1. NaBa2O6Cl [Fm-3m]: DFT (PBEsol) K0 94 GPa
2. Sn2Si3CGe4 [No. 44]: PET-OMAD-S (machine-learned potential) K0 77 GPa
3. Pb8SeS3Te4 [No. 166]: MACE-MPA-0 (machine-learned potential) K0 42 GPa
4. LiNiCdIn [No. 216]: PET-OMat-S (machine-learned potential) K0 73 GPa
5. HfZr3CN3 [No. 38]: PET-OMAD-S (machine-learned potential) K0 235 GPa
6. Zn2SnSiO6 [No. 146]: SevenNet-l3i5 (machine-learned potential) K0 197 GPa
7. Ba3SnO5 [No. 140]: MACE-MPA-0+D3(BJ) (machine-learned potential) K0 66 GPa
8. Cu3AgSO [R3m]: MACE-MPA-0 (machine-learned potential) (remark: doubtful: it relaxed to a cell whose proportions differ from the given one's by over 8%) K0 45 GPa
9. SnPb2GeSe4 [P4/mmm]: MACE-MPA-0 (machine-learned potential) K0 48 GPa
10. InB3N4 [P-43m]: PET-MAD-S 1.6 (machine-learned potential) K0 288 GPa
11. Cd2Zn3S3Te2 [No. 160]: DFT (PBE) K0 49 GPa
12. TaW2Mo2 [No. 139]: SevenNet-0 (machine-learned potential) K0 243 GPa
13. Cd5SeTe4 [No. 160]: SevenNet-l3i5 (machine-learned potential) K0 36 GPa
14. TaNbAs2SbP [No. 8]: PET-OMat-S (machine-learned potential) K0 112 GPa
15. Ta4CP3 [Pm-3m]: PET-OMat-S (machine-learned potential) K0 188 GPa
16. In3GaS6 [No. 146]: PET-OMat-S (machine-learned potential) K0 72 GPa